Computed values

| compound | case | functional | remark | result |
|---|---|---|---|---|
| methylated a-SiO2 representing SiOCH, with surface densities of 2.8 nm⁻² for Si-CH3 and 1.4 nm⁻² for OH | reaction Ru(dmbd)(CO)3 → Ru(dmbd)(CO)2* + CO (Ru(dmbd)(CO)3 = tricarbonyl(2,3-dimethylbutadiene)ruthenium) at a full inhibitor layer of (dimethylamino)trimethylsilane (bound by SiMe3(NMe2) + H* → SiC3H9* + C2H7N; 0.7 per nm²), simulation cell cross-section 1.45 nm² | rev-vdW-DF2//r²SCAN+rVV10 | not checked against measurements; from a constrained structure, not a true saddle; one patch of a glass that a learned potential made; the slab may have a lower form | transition-state energy (relative to the separated reactants) 1.43 eV; activation barrier (from the adsorbed state) 1.90 eV; shift of the transition-state energy by the inhibitor (inhibited less uninhibited surface, each at its best site) 0.45 eV |
| bare ruthenium(0001) | reaction Hf(NEtMe)4 → Hf(NEtMe)3* + NEtMe* (Hf(NEtMe)4 = tetrakis(ethylmethylamido)hafnium) at a full inhibitor layer of acetic acid (bound by AcOH → C2H3O2* + ½ H2; 7.6 per nm²), simulation cell cross-section 1.57 nm² | optB88-vdW//r²SCAN+rVV10 | not checked against measurements; a surface atom is drawn up, over an unknown barrier; from a constrained structure, not a true saddle; its electronic state is in doubt | transition-state energy (relative to the separated reactants) 5.09 eV; activation barrier (from the adsorbed state) 6.01 eV; shift of the transition-state energy by the inhibitor (inhibited less uninhibited surface, each at its best site) 7.40 eV |
| β-Si3N4(0001) with 6.0 OH and 6.0 NH per nm² | reaction O-H* + HfCl4 → O-HfCl3* + HCl at a full inhibitor layer of (dimethylamino)trimethylsilane (bound by SiMe3(NMe2) + H* → SiC3H9* + C2H7N; 2.0 per nm²), less one molecule per cell,, 1.50 nm² cell | rev-vdW-DF2//r²SCAN+rVV10 | not checked against measurements; from a constrained structure, not a true saddle; the slab has a lower form | transition-state energy (relative to the separated reactants) -0.19 eV; activation barrier (from the adsorbed state) 1.41 eV; shift of the transition-state energy by the inhibitor (inhibited less uninhibited surface, each at its best site) -0.48 eV |
| bare tungsten(110) | reaction Hf(NEtMe)4 → C12H31HfN4* + H* (by C-H scission; Hf(NEtMe)4 = tetrakis(ethylmethylamido)hafnium) at a full inhibitor layer of (dimethylamino)trimethylsilane (bound by SiMe3(NMe2) → SiC5H14N* + ½ H2; 2.0 per nm²), simulation cell cross-section 1.48 nm² | rev-vdW-DF2//r²SCAN+rVV10 | not checked against measurements; the inhibitors move aside, over an unknown barrier | transition-state energy (relative to the separated reactants) 0.77 eV; shift of the transition-state energy by the inhibitor (inhibited less uninhibited surface, each at its best site) 3.60 eV; reaction energy (from the separated reactants to the adsorbed products) -0.30 eV |